Calculated properties

Crystal & Space group & Functional & Result \\
\hline
monoclinic TiIn$_2$F$_6$ & C2/m, No. 12 & r2SCAN+U+rVV10 & hole DOS mass m$_{dh}$ 0.73 mₑ; valence-band effective DOS at room temperature 1.6e+19 cm^-3; splitting of the top two valence bands 2.62 eV \\
triclinic CrGaTl$_2$Cl$_6$ & P-1, No. 2 & r2SCAN+U+rVV10 shifted to the HSE06 gap & calculated onset energy in excess of the band gap E$_g$ 0.03 eV; energy at which direct absorption first reaches 10 per micrometre 2.06 eV; direct absorption coefficient at 589 nm 13 per μm; ideal solar conversion efficiency of a 0.5 micron thick PV cell without phonon-assisted absorption 23.0 % \\
ThP2O7 & Pa-3 & r2SCAN & enthalpy of formation -2.97 eV/atom \\
monoclinic MnNiCuTe$_3$ & P2$_1$/m, No. 11 & r2SCAN+rVV10 & nearest-neighbour Ni–Te distance 2.50 Å; nearest-neighbour Cu–Te distance 2.59 Å; nearest-neighbour Ni–Mn distance 2.68 Å \\
rhombohedral Zn$_7$V$_6$ & R-3m, No. 166 & r2SCAN & V-3d N(E$_F$) per eV per V atom 0.90; Zn-3d N(E$_F$) per eV per Zn atom 0.012 \\
C9H6Cl3NO & P21/c & r2SCAN+rVV10 & volume 12.1 Å3/atom \\
tetragonal AlPSe$_4$ & P-42c, No. 112 & HSE06 & calculated E$_{gap}$ 2.42 eV \\
La2Ag2GeSi & P-6m2 & r2SCAN & lightness (L*) 72; CIELAB red-green coordinate a* 4; yellowness (b*) 2; CIELAB chroma 4 \\